DFT results

hexagonal AlInO3 (P63/mmc) (on the lattice of ScInO3) was studied in LDA, where its wavenumber of the lowest-lying optical phonon at the Brillouin zone centre (negative if imaginary) equals 80.52 1/cm, its mean high-frequency relative permittivity equals 4.423 and its orientationally averaged refractive index in the long-wavelength limit equals 2.103. In3Ga3As4Sb2 (P3m1) was studied in PET-OMat-S (machine-learned potential), where its wavenumber of the lowest-lying optical phonon at the Brillouin zone centre (negative if imaginary) equals 26.23 1/cm. Tl2Zn3N2Te (P6/mmm) was studied in MACE-MPA-0 (machine-learned potential), where its wavenumber of the lowest-lying optical phonon at the Brillouin zone centre (negative if imaginary) equals -238.2 1/cm. Within r2SCAN+rVV10, CuI-V is found to have a wavenumber of the lowest-lying optical phonon at the Brillouin zone centre (negative if imaginary) of -26.30 1/cm. Within LDA, cubic InB3As4 (P-43m) is found to have a wavenumber of the lowest-lying optical phonon at the Brillouin zone centre (negative if imaginary) of 90.71 1/cm. ZrSnS4 (P-4m2) was studied in PET-MAD-S 1.6 (machine-learned potential), where its wavenumber of the lowest-lying optical phonon at the Brillouin zone centre (negative if imaginary) equals 68.49 1/cm. Within GGA-PBE, tetragonal SrTiO3 (I4/mcm) (-2% biaxial strain in the (001) plane) is found to have a wavenumber of the lowest-lying optical phonon at the Brillouin zone centre (negative if imaginary) of -176.3 1/cm. Within LDA, trigonal Te (+1.5% biaxial strain in the (0001) plane) is found to have a wavenumber of the lowest-lying optical phonon at the Brillouin zone centre (negative if imaginary) of 80.90 1/cm. cubic MgLa3 (Pm-3m) was studied in MACE-MPA-0 (machine-learned potential), where its wavenumber of the lowest-lying optical phonon at the Brillouin zone centre (negative if imaginary) equals 31.78 1/cm. trigonal MgGeN2 (P3m1) (at 8 GPa) was studied in PET-OMat-S (machine-learned potential), where its wavenumber of the lowest-lying optical phonon at the Brillouin zone centre (negative if imaginary) equals 141.4 1/cm. Within PET-OMat-S (machine-learned potential), tetragonal HfTa2Fe (P4/mmm) is found to have a wavenumber of the lowest-lying optical phonon at the Brillouin zone centre (negative if imaginary) of 90.08 1/cm. orthorhombic In2GaSb2P (Imm2) was studied in GGA-PBEsol, where its wavenumber of the lowest-lying optical phonon at the Brillouin zone centre (negative if imaginary) equals 32.70 1/cm. tetragonal ordered Hg0.5Zn0.5Te (P-4m2) (-2.25% uniaxial strain along [110]) was studied in PBE+D4, where its wavenumber of the lowest-lying optical phonon at the Brillouin zone centre (negative if imaginary) equals -102.0 1/cm. hexagonal K5LiSe3 (P-62m) was studied in PET-MAD-S 1.6 (machine-learned potential), where its wavenumber of the lowest-lying optical phonon at the Brillouin zone centre (negative if imaginary) equals 36.00 1/cm. Within GGA-PBEsol, InAuSb2 (P3m1) is found to have a wavenumber of the lowest-lying optical phonon at the Brillouin zone centre (negative if imaginary) of 26.11 1/cm. orthorhombic ScPb2TaO6 (Pmm2) was studied in MACE-MPA-0 (machine-learned potential), where its wavenumber of the lowest-lying optical phonon at the Brillouin zone centre (negative if imaginary) equals -75.14 1/cm.